DFT results

Crystal & Space group & Functional & Calculated electronic band gap [eV] \\
\hline
tetragonal CsLiZnF$_{4}$ & P4/mmm & HSEsol & 6.02 \\